First-principles data

| Crystal | Symmetry | Case | Method | Remark | Result |
|---|---|---|---|---|---|
| orthorhombic NiSiTi (0 1 0) surface | Pnma | 7.3 Å film | PW91 | - | D(E) averaged from about 0.2 eV below to about 0.2 eV above EF 1.032 states/eV per atom |
| TaW2 intermetallic | Fmmm | (0 1 0) surface, 11.5 Å film | GGA-PBEsol | - | D(E) averaged from about 0.2 eV below to about 0.2 eV above EF 0.673 states/eV per atom |
| HfTi3 intermetallic | Imm2 | (1 0 0) surface, 9.0 Å film | RPBE | - | D(E) averaged from about 0.2 eV below to about 0.2 eV above EF 1.062 states/eV per atom |
| AuAg intermetallic | R-3m | (11-20) surface, 7.3 Å film | GGA-PBE | doubtful | D(E) averaged from about 0.2 eV below to about 0.2 eV above EF 0.364 states/eV per atom |
| BaIn4 intermetallic | - | (100) thin film, about 7 Å thick, with Li for the outermost In | GGA-PBEsol | doubtful | D(E) averaged from about 0.2 eV below to about 0.2 eV above EF 0.682 states/eV per atom |
| B2 cobalt aluminide (1 1 0) surface | Pm-3m | 6.0 Å film | GGA-PBE | - | D(E) averaged from about 0.2 eV below to about 0.2 eV above EF 0.885 states/eV per atom |
| alpha-cobalt (0001) surface | - | 6.0 Å film | PW91 | - | D(E) averaged from about 0.2 eV below to about 0.2 eV above EF 1.246 states/eV per atom; spin polarization near EF -74.89 %; maximum site-projected spin moment 1.654 μB |
| WAlN2 (tungsten aluminum nitride) | P3m1 | - | optB86b-vdW | - | D(E) averaged from about 0.2 eV below to about 0.2 eV above EF 0.692 states/eV per atom; Fermi-surface average of vF 2.368 10⁵ m/s |
| Si2CGe | P3m1 | - | LDA | - | D(E) averaged from about 0.2 eV below to about 0.2 eV above EF 0.171 states/eV per atom |
| Mn3Ge (manganese germanide) | Pm-3m | (1 1 1) surface, 4.1 Å film | WC | - | D(E) averaged from about 0.2 eV below to about 0.2 eV above EF 0.940 states/eV per atom; spin polarization near EF 30.47 %; maximum site-projected spin moment 0.926 μB |
| C40 tantalum digermanide (0001) surface | - | 4.5 Å film | AM05 | - | D(E) averaged from about 0.2 eV below to about 0.2 eV above EF 0.580 states/eV per atom |
| SrPtGe3 | I4mm | (100) surface, 4.5 Å film | GGA-PBEsol | doubtful | D(E) averaged from about 0.2 eV below to about 0.2 eV above EF 0.713 states/eV per atom |
| Mn4Cu intermetallic | R-3m | (10-11) surface, 6.4 Å film | GGA-PBEsol | doubtful | D(E) averaged from about 0.2 eV below to about 0.2 eV above EF 1.286 states/eV per atom |
| Co2NiSi6 (cobalt nickel silicide) | Immm | (1 0 0) surface, 3.8 Å film | GGA-PBEsol | - | D(E) averaged from about 0.2 eV below to about 0.2 eV above EF 0.529 states/eV per atom |
| CsCl-type AuMg | - | - | GGA-PBEsol | - | D(E) averaged from about 0.2 eV below to about 0.2 eV above EF 0.289 states/eV per atom; Fermi-surface average of vF 13.35 10⁵ m/s |
| Al (aluminum) | - | (0001) thin film, about 7 Å thick | GGA-PBEsol | - | D(E) averaged from about 0.2 eV below to about 0.2 eV above EF 0.380 states/eV per atom |
| BaCu2As2 (barium copper arsenide) | - | (101) thin film, about 8 Å thick (on the ordered crystal's own axes), with P for the outermost As | LDA | - | D(E) averaged from about 0.2 eV below to about 0.2 eV above EF 0.365 states/eV per atom |
| Hf2W2N5 (hafnium tungsten nitride) | C2/m | (0 1 0) surface, 6.4 Å film | GGA-PBEsol | - | D(E) averaged from about 0.2 eV below to about 0.2 eV above EF 0.344 states/eV per atom |
| Na2CoRuO4 | C2/m | (010) surface, 4.5 Å film | GGA-PBE | doubtful | D(E) averaged from about 0.2 eV below to about 0.2 eV above EF 0.474 states/eV per atom; spin polarization near EF -55.58 % |
| W2MoSi6 (tungsten molybdenum silicide) | C2/m | - | GGA-PBE | - | D(E) averaged from about 0.2 eV below to about 0.2 eV above EF 0.089 states/eV per atom |
| WPtPd | Imm2 | (100) surface, 6.9 Å film | rev-vdW-DF2 | - | D(E) averaged from about 0.2 eV below to about 0.2 eV above EF 0.763 states/eV per atom |
| GeNi2Si (0 1 0) surface | Pmc21 | 17.2 Å film | GGA-PBEsol | - | D(E) averaged from about 0.2 eV below to about 0.2 eV above EF 0.450 states/eV per atom |
| ZrSi2 (zirconium disilicide) | Cmcm | (0 0 1) surface, 7.3 Å film | r²SCAN+rVV10 | doubtful | D(E) averaged from about 0.2 eV below to about 0.2 eV above EF 0.355 states/eV per atom |
| HfWO4 (hafnium tungsten oxide) | Pmn21 | (1 0 0) surface, 7.6 Å film | LDA | - | D(E) averaged from about 0.2 eV below to about 0.2 eV above EF 0.295 states/eV per atom |